Simulation summary

SiHCl3/InP(110) adsorption system with a bare substrate, coverage 0.68 per nm², reacted: split into SiHCl2 (on P) and Cl (on In), 1 Si-Cl bond opened
functional: r2SCAN+rVV10
remark: this method missed its lab check; other products may be lower
reactive adsorption energy from the gas (negative if exothermic): -1.43 eV

MoCl5 adsorbed on bare bixbyite In2O3(111), coverage 0.56 per nm², reacted: split into MoOCl3 (with O from the surface, on In and O) and 2 × Cl (on In), 2 Mo-Cl bonds opened
functional: HSE06-D3//r2SCAN+rVV10
remark: not checked against measurements; other products may be lower
reactive adsorption energy from the gas (negative if exothermic): -6.26 eV